DFT results

crystal  space group  theory  V/N [Å³ per atom]
cubic CaIr₄As₁₂  No. 204  r2SCAN  18.7